DFT results

GeSb2SeTe3, sheet by PBE0@PBE (remark: doubtful) → ionization potential 5.53 eV
S2Se2SiSn, sheet, isotropic in-plane strain of +6% by HSE06@PBE (remark: doubtful) → ionization potential 7.07 eV
GeS4Sb2, sheet by HSE06@PBE (remark: doubtful: differences from other cells or methods may come from unequal k-meshes, smearings or other settings) → ionization potential 6.06 eV
tungsten disulphide (WS2), sheet, in-plane uniaxial ε = +0.8%, ⊥ shortest lattice translation by HSE06@PBE → ionization potential 5.91 eV
cadmium(II) bromide (CdBr2), sheet by PBE → ionization potential 7.31 eV
GeSSe, sheet by PBE (remark: doubtful) → ionization potential 6.03 eV
In2SSe, sheet by PBE (remark: doubtful) → ionization potential 6.23 eV
SnPbSSe, sheet by AM05 (remark: doubtful: the k-points may have missed a band edge, or a crossing of bands) → ionization potential 3.56 eV